With PBE+D3(BJ), we obtain for a nanosheet of CrNbS4 in Cm (1 layer) an energy of cleavage of 0.55 J/m2.
Calculations on C substituting for As in wurtzite InAs in P63mc (under -2% of biaxial strain in the (0001) plane, 1 in 18) with DFT (PBEsol) yield an a-axis length of 4.213 Å, a lattice constant c of 7.033 Å, an average distance from the dopant site to its 4 nearest neighbors of 2.207 Å and an atomic volume change ΔΩ/Ω0 of -1.675 %.